Simulation summary

Q: What does DFT-HSE06 give for a thin film exposing the (111) face of Y2FeGa6 (about 15 Å thick (on the ordered crystal's own axes), with Zn for the outermost Ga)?
A: The net moment is 0.3 μB/atom.